First-principles data

Nb-W compound NbW8 (#139) by DFT (r2SCAN) → 4d-projected electron count per Nb site in the occupied bands 4.3, Nb 4d-band center vs. EF (occupied states) -2.69 eV, 5d-projected electron count per W site in the occupied bands 4.9, W 5d-band center vs. EF (occupied states) -3.02 eV
strontium palladium silicide (Sr2Pd5Si3) (#72) by DFT (r2SCAN) → 4d-projected electron count per Pd site in the occupied bands 9.4, Pd 4d-band center vs. EF (occupied states) -3.55 eV, 3p-projected electron count per Si site in the occupied bands 3.0, Si 3p-band center vs. EF (occupied states) -3.35 eV
barium bismuth magnesium fluoride (BaBiMgF7) (#14) by DFT (r2SCAN) → 5p-projected electron count per Ba site in the occupied bands 6.0, Ba 5p-band center vs. VBM (occupied states) -9.27 eV, 6s-projected electron count per Bi site in the occupied bands 1.9, Bi 6s-band center vs. VBM (occupied states) -6.85 eV, 6p-projected electron count per Bi site in the occupied bands 1.0, Bi 6p-band center vs. VBM (occupied states) -3.80 eV
RbCuMnS2 (I-4m2) by DFT (r2SCAN) → 4p-projected electron count per Rb site in the occupied bands 6.0, Rb 4p-band center vs. VBM (occupied states) -11.43 eV, 3d-projected electron count per Cu site in the occupied bands 9.8, Cu 3d-band center vs. VBM (occupied states) -1.83 eV, 3d-projected electron count per Mn site in the occupied bands 5.5, Mn 3d-band center vs. VBM (occupied states) -2.51 eV
lanthanum yttrium telluride (LaY3Te4) (#65) by r²SCAN+rVV10 → 5p-projected electron count per Te site in the occupied bands 4.5, Te 5p-band center vs. EF (occupied states) -4.53 eV
barium platinum neptunium oxide (BaPtNpO6) (#149) by DFT (r2SCAN) → 5p-projected electron count per Ba site in the occupied bands 5.9, Ba 5p-band center vs. VBM (occupied states) -10.93 eV, 5d-projected electron count per Pt site in the occupied bands 7.6, Pt 5d-band center vs. VBM (occupied states) -3.87 eV, 6d-projected electron count per Np site in the occupied bands 1.6, Np 6d-band center vs. VBM (occupied states) -4.20 eV
silver sulfide (AgS2) (#13) by DFT (r2SCAN) → 4d-projected electron count per Ag site in the occupied bands 9.7, Ag 4d-band center vs. EF (occupied states) -4.37 eV, 3p-projected electron count per S site in the occupied bands 4.4, S 3p-band center vs. EF (occupied states) -3.89 eV
titanium iridium silicide (Ti8IrSi2) (#12) by DFT (r2SCAN) → 3d-projected electron count per Ti site in the occupied bands 3.0, Ti 3d-band center vs. EF (occupied states) -1.57 eV, 5d-projected electron count per Ir site in the occupied bands 7.9, Ir 5d-band center vs. EF (occupied states) -3.55 eV, 3p-projected electron count per Si site in the occupied bands 3.2, Si 3p-band center vs. EF (occupied states) -3.15 eV
SrPtSb-type PtBaAs by r²SCAN+rVV10 → 4p-projected electron count per As site in the occupied bands 4.1, As 4p-band center vs. EF (occupied states) -2.89 eV
Mo-Zn compound MoZn6 (#225) by DFT (r2SCAN) → 4d-projected electron count per Mo site in the occupied bands 6.4, Mo 4d-band center vs. EF (occupied states) -1.08 eV, 3d-projected electron count per Zn site in the occupied bands 10, Zn 3d-band center vs. EF (occupied states) -6.84 eV
Hf-V-Ga compound Hf3V2Ga6 (#59) by DFT (r2SCAN) → 5d-projected electron count per Hf site in the occupied bands 3.1, Hf 5d-band center vs. EF (occupied states) -2.32 eV, 3d-projected electron count per V site in the occupied bands 3.9, V 3d-band center vs. EF (occupied states) -1.49 eV, 4s-projected electron count per Ga site in the occupied bands 1.0, Ga 4s-band center vs. EF (occupied states) -6.78 eV
lanthanum palladium arsenide (LaPdAs) (#194) by DFT (r2SCAN) → 5d-projected electron count per La site in the occupied bands 1.9, La 5d-band center vs. EF (occupied states) -3.26 eV, 4f-projected electron count per La site in the occupied bands 0.2, La 4f-band center vs. EF (occupied states) -2.34 eV, 4d-projected electron count per Pd site in the occupied bands 9.3, Pd 4d-band center vs. EF (occupied states) -3.68 eV